## EtSH adsorbed on bare bixbyite Y2O3(111), coverage 0.52 per nm², reacted: split into C2H5S (on Y) and H (on O), 1 S-H bond opened
HSE06-D3//r²SCAN+rVV10 results
remark: not checked against measurements; other products may be lower
reactive adsorption energy from the gas (negative if exothermic): -2.91 eV

## amorphous SiO$_2$ with 4.1 OH groups/nm², C atom (in C3H10N, which has no bond to the surface; bonded to 2 H, N and C) of reacted HNEtMe (turned into C3H10N (with H from the slab, with no bond to the surface)), at a coverage of 0.69/nm²
r²SCAN ΔSCF on r²SCAN+rVV10 geometries results
remark: not checked against measurements; one small patch, and a learned potential made the glass; the surface is metastable, as it has a lower form; other products may be lower
core-level C 1s binding-energy shift (relative to C bonded to 2 H, N and C in gaseous HNEtMe): 0.76 eV
initial-state part of the C 1s shift (relative to C bonded to 2 H, N and C in gaseous HNEtMe): 1.49 eV
final-state (screening) part of the C 1s shift (relative to C bonded to 2 H, N and C in gaseous HNEtMe): -0.73 eV

## the reaction Ru(C2H5)Cp(CO)2* + O* → Ru(C2H5)(CO)2* + cyclo[CH(O)CHCHCHCH]* on Ru(10-15)
harmonic transition-state theory on r²SCAN+rVV10//rev-vdW-DF2 results
remark: the same calculation in rev-vdW-DF2 missed its lab check on barriers; the saddle is only one stage's, and another may be higher; DFT didn't follow the whole path; the saddle is mainly another motion than the bond's breaking
log10 of the forward rate constant in s⁻¹ (200 °C, per site at unit coverages): -7.0
log10 of the forward rate constant in s⁻¹ (300 °C, per site at unit coverages): -3.6
log10 of the forward rate constant in s⁻¹ (400 °C, per site at unit coverages): -1.2
log10 of the backward rate constant in s⁻¹ (300 °C, per site at unit coverages): -8.9

## SiH$_2$OCH(CH$_2$N(CH$_3$)$_2$)(CH$_3$)* → SiH$_2$* + dmap* on the Ni/Si-terminated NiSi(111) surface, dmap: 1-dimethylamino-2-propoxide
harmonic transition-state theory on RPBE//rev-vdW-DF2 results
log10 of the forward rate constant in s⁻¹ (200 °C): 12.2
log10 of the forward rate constant in s⁻¹ (300 °C): 12.3
log10 of the forward rate constant in s⁻¹ (400 °C): 12.4
log10 of the backward rate constant in s⁻¹ (300 °C, per site at unit coverages): 5.2

## gaseous Rh(O)H, name: hydridooxorhodium
r²SCAN-D4//ωB97X-D3(BJ) results
remark: not checked against measurements; a ground state's spin is unsure
adiabatic electron affinity: 1.75 eV
anion vertical detachment energy: 1.82 eV

## gas-phase reaction Al(dmap)3 → Al(dmap)2 + dmap, dmap: 1-dimethylamino-2-propoxo
r²SCAN-D4//PBE0-D3(BJ) results
remark: not checked against measurements
bond dissociation enthalpy at 298 K: 457.4 kJ/mol

## the intermediate in the aqueous oxidation of the Ge-H bond of GeH(GeH3)(OH)-H (a cluster model of germanium) by HO2⁻, 3 further explicit waters, etchant at 1 mol/L, multistep oxidation; at this point: adduct
ωB97M-V/SMD//B3LYP-D4 results
Ge-H Wiberg bond order (bond to the leaving group): 0.93
intrinsic atomic orbital charge on the central Ge: 0.68 e
intrinsic atomic orbital charge on the leaving H: -0.12 e

## SiO$_2$/Si$_{0.75}$Ge$_{0.25}$(001) interface with the Si$_{0.75}$Ge$_{0.25}$ strained to Si, Si dangling bond (backed by two Si and one Ge, a model of the Pb1 centre) near the interface, 1.0 Å into the Si0.75Ge0.25 from interface 1, total charge 0, reaction: Si-H + HF → Si-F + H2
RPBE + transition-state theory with a kT/h prefactor results
remark: one path at one site in one model; the products have a lower arrangement; not checked against measurements
log10 of the zero-point-corrected reverse rate per second (at 125 °C): -2.2
log10 of the zero-point-corrected reverse rate per second (at 400 °C): 4.2

## unsupported (011) nanosheet comprising 8 cationic layers of orthorhombic Pca21-HfO$_2$, polar c axis, coverage of 1 H$_2$O per 37 Å² on each face
r²SCAN+rVV10 results
remark: not checked against measurements; sensitive to the arrangement of H; the k-mesh can miss a band edge
ionisation energy (polarization's positive face): 4.95 eV
ionisation energy (polarization's negative face): 7.34 eV
electron affinity (polarization's positive face): 1.81 eV
electron affinity (polarization's negative face): 4.20 eV
computed band gap (counting any surface states): 3.14 eV

## Sc-substituted wurtzite AlN (16.7% cation-site substitution), cell and ions relaxed to zero stress, single Al$_{40}$Sc$_8$N$_{48}$ SQS cell
r²SCAN+rVV10 results
remark: this method missed its lab check
optical permittivity perpendicular to c: 4.59
optical permittivity along c: 4.81

## 5-cation-layer free-standing (111) slab of cubic P$\bar{4}$3m ZrO$_2$, in-plane lattice relaxed, with areas as cut, bare, held to its symmetry
r²SCAN+rVV10 results
remark: not checked against measurements; keeps its phase only while its symmetry is held
mean cation Bader charge in cation layer 1 (counted from the face with the higher vacuum level): 2.68 e
mean cation Bader charge in cation layer 2 (counted from the face with the higher vacuum level): 2.70 e
mean cation Bader charge in cation layer 3 (counted from the face with the higher vacuum level): 2.70 e
mean cation Bader charge in cation layer 4 (counted from the face with the higher vacuum level): 2.70 e
mean cation Bader charge in cation layer 5 (counted from the face with the higher vacuum level): 2.68 e

## interstitial H near the a-Al$_2$O$_3$/a-InGaZn$_4$O$_7$ interface, 2.1 Å inside a-InGaZn$_4$O$_7$ from interface 2, O coordination number 1 (q = +1) and 1 (q = -1)
TASK results
remark: one site in one model; shallow levels aren't counted
stable charge across the gap of amorphous InGaZn4O7: 1 e

## w-Al$_{0.75}$Sc$_{0.25}$N with 6.25% Si and 2.08% compensating vacancies on the cation sublattice, (0001) monodomain film, in-plane biaxial strain 0%, a single quasi-random Al$_{32}$Sc$_{12}$Si$_3$N$_{48}$ configuration
r²SCAN+rVV10 results
clamped-ion piezoelectric constant e33: -0.50 C/m²
internal-strain part of the piezoelectric constant e33: 2.73 C/m²
clamped-ion elastic constant C33: 399 GPa

## low-density amorphous InGaZnO$_4$ (5.53 g/cm³), O atom (bonded to 1 Ga and 2 Zn at 1.81 to 1.94 Å), undefected host, quenched structure no. 8
r2SCAN results
remark: such values missed their lab check; a learned potential made the glass
quadrupole coupling C_Q of ¹⁷O: 4.36 MHz
field-gradient asymmetry η: 0.78

## amorphous In-Zn oxide (In:Zn = 1:3)
TASK results
remark: a learned potential made the glass; not checked against measurements
mean electron effective mass: 0.255 m_e

## the first intermediate in the aqueous cleavage of the Ge-O bond of GeCl2(OH)-OGeH3 (a cluster model of GeO2) by acid hydrolysis with H3O⁺, 3 further explicit waters, etchant at 1 mol/L, associative path; at this point: adduct
ωB97M-V/SMD//B3LYP-D4 results
Ge-O Wiberg bond order (bond to the leaving group): 0.74
intrinsic atomic orbital charge on the central Ge: 1.43 e
intrinsic atomic orbital charge on the leaving O: -0.89 e

## an isolated pair of neutral Ne and Sn atoms, lowest electronic state found, spin-unrestricted
scalar-relativistic r²SCAN results
expectation value of S² (0.5 Å apart): 0.00
expectation value of S² (0.6 Å apart): 0.00
expectation value of S² (0.7 Å apart): 0.00
expectation value of S² (0.8 Å apart): 0.00
expectation value of S² (0.9 Å apart): 2.01
expectation value of S² (1 Å apart): 2.02

## 3C-SiC (F-43m), B on Si's site, 3C polytype, charge 0, spin 1/2, about C3v symmetry, nucleus: B with 3 C at 1.65 to 1.66 Å, part of the defect, 2.42 Å from the atom with the most spin
HSE06 results
quadrupole coupling eQVzz/h of ¹¹B: 3.84 MHz
field-gradient asymmetry η: 0.00
net spin on the atom (in its Voronoi cell): 0.029 electrons
net p spin on the atom (in its PAW sphere): 0.004 electrons

## amorphous Al$_2$O$_3$ on ($\bar{2}$01) β-Ga$_2$O$_3$, Ga atom (bonded to 1 H at 1.75 Å and 3 O at 1.79 to 1.83 Å; bonded to the added H; 0.5 Å into the β-Ga2O3 from the interface) at an O vacancy with added H (charge +1; 1.0 Å into the β-Ga2O3 from the interface) in a stack
HSE06 ΔSCF results
remark: atoms' shifts narrowly missed their lab check; one small model of the interface; the glass has partly ordered
core-level Ga 2p binding-energy shift (relative to the same atom without the defect): 0.84 eV

## W(110) (clean surface), C atom (bonded to 3 H and C) of intact adsorbed MeCHO, at a coverage of 0.88/nm²
r²SCAN+rVV10 results
bond length C-H: 1.09 Å
bond length C-C: 1.52 Å
height above the adsorbate-free surface's top heavy atom: 3.0 Å

## a-HfO$_2$-coated a-In$_2$O$_3$, In atom (bonded to 5 O at 2.07 to 2.18 Å; 1.4 Å into the amorphous In2O3 from the interface) in a stack
r²SCAN ΔSCF on HSE06 geometries results
remark: atoms' shifts narrowly missed their lab check; one small model of the interface
core-level In 3d binding-energy shift (relative to the mean line inside the amorphous In2O3): -0.11 eV

## LaScO$_3$ perovskite, (110) epilayer with 0% biaxial strain, sp. gr. P$\bar{1}$, pseudocubic a ≤ b
PBEsol on r²SCAN+rVV10 geometries results
remark: not checked against measurements
mean Born effective charge of La along a: 3.96 e
mean Born effective charge of La along b: 4.32 e
mean Born effective charge of La along c: 4.32 e
mean Born effective charge of Sc along a: 4.04 e
mean Born effective charge of Sc along b: 4.05 e
mean Born effective charge of Sc along c: 4.06 e

## perovskite BaTiO3 with 1 Ti for Ba and 1 Ba vacancy in 8 formula units, lowest arrangement found, stress-free, space group Pm, pseudocubic axes a ≤ b ≤ c, single domain at 0 K and fixed strain
LDA results
remark: the same calculation in r2SCAN+rVV10 missed its lab check; the cell is polar, so this may be a frozen ferroelectric's response
permittivity between fields of ±1 MV/cm (along a): 58.0
polarization induced by 1 MV/cm (along a): 5.05 μC/cm²
energy density stored at 1 MV/cm (along a): 2.33 J/cm³

## RuCp2 adsorbed on TiN(111), with a full layer of O in the places of the next N, and H on one O in three, adsorbed as the whole molecule, 1.08 per square nanometre
r²SCAN+rVV10 results
remark: an idealized termination
shortest nonbonded distance from adsorbate Ru to surface H: 2.69 Å
largest change in Ru-C bond length on adsorption: 0.015 Å